Computed values

HISS gives the (11-20) face of La3ZnIn2 (#164) (8.1-Å-thick slab) a calculated band gap of 0.00 eV.

TM predicts that the (001) face of PtPS (#198) (11.6-Å-thick slab) has an IP of 5.30 eV.